TaSn$_3$Se$_8$ (space group P2/m), nanosheet, 2-layer slab by PBE+D3(BJ) → cleavage energy 0.38 J/m^2
Janus SnSSe, nanosheet, 3-layer slab by r²SCAN+rVV10 → cleavage energy 0.29 J/m^2
ordered In$_{0.5}$Ga$_{0.5}$S (space group R3m), nanosheet, 2-layer slab by r²SCAN+D3(BJ) → cleavage energy 0.28 J/m^2
GeSb2S2Te2 (space group R3m), sheet, 1 layer by DFT-LDA → cleavage energy 0.53 J/m^2